Calculated properties

When tetragonal Sn4Se4Br [I4/m] is calculated with a learned potential, the ΔE from this crystal to the lowest-energy alternative found by structure search (both optimized with a machine-learned interatomic potential) is 2 meV atom⁻¹. We ran r²SCAN on orthorhombic Ca3MgO4 [Cmmm] and found that its r2SCAN Boltzmann-transport lattice thermal conductivity κ_l along the best-conducting direction at 300 K is 7.61 W m-1 K-1. When the tetragonal MgZnGa2 (111) surface [P4/mmm] is calculated with r²SCAN, the E_surf is 0.61 J/m². In the lab, Sr2SiO4 (orthorhombic, Pnma) shows a density of 4.506 g/cm³. We ran r2SCAN0 on orthorhombic Sr2SiO4 [Cmc21] and found that its computed minimum direct band gap is 6.17 eV, its mass density is 5.17 g/cm^3 and its E_hull (compound itself excluded from the hull) is 521 meV atom⁻¹.